DFT results

zinc(II) oxide, complex formed by Cu on the Zn site and Li on the Zn site, charge 0, spin 1, about Cs symmetry, nucleus: Zn with 4 O at 1.96 to 1.97 Å, 3.21 Å from the atom with the most spin, mean of 2 alike
functional: PBEsol on HSE06 geometries
⁶⁷Zn electric quadrupole coupling e²qQ/h: 4.11 MHz
local spin population from Voronoi analysis: 0.012 electrons

Al(CH3)2Cl adsorbed on Al-terminated RuAl(100) precovered with 13.0 F per nm², 1.07 nm² cell
functional: rev-vdW-DF2
remark: the surface itself rearranges; the layer rearranges into a higher form than its reference, and a lower one may exist; an adsorbed state may be short-lived
shortest Cl-Al distance (adsorbate Cl, surface Al): 2.32 Å
Al–C bond length in the adsorbate: 1.94 Å
Al–Cl bond length in the adsorbate: 2.39 Å